We ran r²SCAN on wurtzite Al0.67Sc0.33N with Ga on 8.33% of the cation sites ((0001) film at 0% biaxial strain, one quasi-random Al28Sc16Ga4N48 cell, lowest unconstrained path found for polarization reversal in 48 formula units) (remark: not checked against measurements) and found that its activation barrier for ferroelectric switching is 64.9 meV per formula unit.
We ran RPBE//rev-vdW-DF2 on the reaction N2H4* → 2 NH2* on Ru(0001) precovered with 1.3 (EtCp) per nm² (lateral cell area: 1.59 nm²) (remark: not checked against measurements) and found that its energy change of the surface reaction, each species adsorbed on its own is -2.08 eV.
We ran DD-r2SCAN on Re at the Al position in Al1 N1 (global-minimum configuration found for each charge state) (remark: not checked against measurements) and found that its lowest principal elastic dipole moment at charge +2 and E<sub>F</sub> = E<sub>v</sub> (positive sign: defect expands the lattice) is 2.4 eV, its middle of the three eigenvalues of the elastic dipole P, charge state q = +2, Fermi level pinned at the VBM, P > 0 for expansion is 2.4 eV and its maximum principal elastic dipole, charge +2, E<sub>F</sub> − E<sub>VBM</sub> = 0 (positive for expansion) is 14.4 eV.
When Al at the Si position in alpha-Si<sub>3</sub>N<sub>4</sub> (6c Wyckoff site, 4 N neighbors, mean distance 1.73 Å) is calculated with DD-RSH-CAM (remark: a lower state may be missing; this method missed its lab check), the E(0/-1) - E<sub>VBM</sub> is 1.40 eV and the E<sub>CBM</sub> - E(0/-1) is 5.85 eV.
When an N atom (in C12H30HfN3; bonded to 2 C and Hf, and to Hf of the surface; one of 2 alike) of the adsorbed product of the step O-H* + Hf(NEt2)4 → O-Hf(NEt2)3* + HNEt2 on hydroxylated monoclinic HfO2(-111), with 2.3 terminal OH and 2.3 bridging OH per nm² (coverage 0.76 per nm²) is calculated with PBEsol ΔSCF on r2SCAN+rVV10 geometries (remark: not checked against measurements; the product may have lower forms), the core-level N 1s binding-energy shift (relative to N bonded to 2 C and Hf in gaseous Hf(NEt2)4) is 0.36 eV.
When an adlayer of TaCp on Si-terminated TaSi2(10-12) (lateral cell area: 2.04 nm²) is calculated with RPBE//rev-vdW-DF2 (remark: not checked against measurements; a forced packing, past saturation), the integral formation energy per adsorbate at 3.9 nm⁻², Ta(s)/CH<sub>4</sub>(g)/H<sub>2</sub>(g) references is 6.19 eV.
When the aqueous conversion of [LaF(OH)(H2O)6]⁺ (distorted dodecahedral, singlet) to [LaF(OH)(H2O)2]⁺ (tetrahedral, singlet) (balanced by liquid water) is calculated with LC-ωPBE-D3(BJ)/SMD//B3LYP-D4 with no outer waters (remark: not checked against measurements), the standard Gibbs energy change at 25 °C is -18.8 kJ mol⁻¹.
When a Ti interstitial defect in Ga1 N1 (charge +3, spin 1/2, about Cs symmetry, nucleus: Ga with 4 N at 1.93 to 2.10 Å, 6.31 Å from the atom with the most spin) is calculated with HSE06 (remark: rough, as it's sensitive to the k-mesh; the isotropic part lacks core polarization), the ⁶⁹Ga isotropic hyperfine coupling is 4.63 MHz and the axial hyperfine coupling constant b of ⁶⁹Ga (with A∥ = a + 2b) is 0.46 MHz.
We ran PBE0-D3(BJ)/SMD//B3LYP-D4 on the aqueous cleavage of the Ti-N bond of Ti(NH2)3-NHTi(NH2)3 (a cluster model of a nitrogen-rich nitride of Ti) by HF (3 further explicit waters, etchant at 1 mol/L, a path on which the metal first binds the new group) (remark: this method missed its lab check; the metal has fewer neighbors than in many solids, so may react far more easily than its film; the metal may hold too few waters; ωB97M-V's barriers on metals are below measured ones; forms with a further bridge, which can be much lower, were left out) and found that its ΔG‡ at 25 °C (maximum rise in G from the reactants or any prior on- or off-path minimum) is 40.8 kJ mol⁻¹ and its lg(k/s⁻¹) per bond from Eyring theory at 25 °C and c(etchant) = 1 mol/L is 5.6.
We ran RPBE on rescaled PBEsol geometries on the step along [011] on the Al-ended (100) surface of RuAl (space group Pm-3m) (unreconstructed, one layer high, from the vicinal (2 -1 1) surface with terraces 4.2 Å wide, second lowest-energy edge termination in PBEsol at midway chemical potentials, whose least coordinated atom is Al with 4 neighbours, with 1 more Al atom per period than the crystal and its terraces would have) (remark: such dipoles came out smaller than the few measured ones) and found that its dipole moment per step-edge period μ<sub>step</sub> (positive for a work function decrease) is -0.529 D.
When the gas-phase dissociative ionization e⁻ + ZnCl(Me-amd) → ZnCl + Me-amd⁺ (rearranged) + 2 e⁻ (Me-amd: N,N'-dimethylacetamidinato) is calculated with PBE0-D3(BJ)//ωB97X-D3(BJ) (remark: not checked against measurements), the E<sub>th</sub> (thermochemical, 0 K) is 11.76 eV.
When the process HfClBr<sub>2</sub>(g) + e⁻ → HfBr<sub>2</sub>(g) + Cl⁺(g) + 2e⁻ is calculated with r2SCAN-D4//ωB97X-D3(BJ) (remark: not checked against measurements), the E<sub>th</sub> (thermochemical, 0 K) is 18.43 eV.
When a free-standing (111) film of 5 cation layers cut from polar orthorhombic (Pca21) ZrO2 (polar axis c, at +1.5% biaxial strain, with 1 × (OH⁻ added on the positive face and H⁺ added on the negative face) per 47 Å² cell) is calculated with r2SCAN+rVV10 (remark: not checked against measurements; sensitive to the arrangement of H; the k-mesh can miss a band edge), the electron affinity χ of the positively poled surface, referenced to the bulk conduction band minimum is 2.52 eV and the bulk-referenced electron affinity (negative polarization face) is 2.00 eV.
We ran r2SCAN+rVV10 on an anatase TiO<sub>2</sub> supercell of 8 formula units with 1 Ti replaced by Mg and 2 H added interstitially (lowest in energy of the arrangements tried, cell shape and volume relaxed, space group P1) (remark: not checked against measurements) and found that its avg. bond distance for Ti is 1.943 Å, its effective co-ordination number of titanium is 5.8, its avg. bond distance for Mg is 2.036 Å, its effective co-ordination number of magnesium is 6, its avg. bond distance for H is 0.987 Å and its effective co-ordination number of hydrogen is 1.
When monoclinic (P21/c) HfO2 with Ti on 6.25% of the cation sites (clamped to the polar phase's (111) plane at 0% biaxial strain, in its own lowest orientation, one quasi-random Hf30Ti2O64 cell) is calculated with HSE06 on r2SCAN+rVV10 geometries (remark: not checked against measurements; the monoclinic phase is strongly distorted), the energy relative to the polar orthorhombic Pca2_1 film is -9.7 meV per formula unit.
When Zn replacing Mo at the (112)[1-10] STGB in C11b MoSi<sub>2</sub> (substitutional at the most open Mo site, one solute per 0.82 nm²) is calculated with r²SCAN (remark: not checked against measurements), the impurity segregation energy with respect to a substitutional lattice site in bulk MoSi<sub>2</sub> (negative if bound) is -1.08 eV.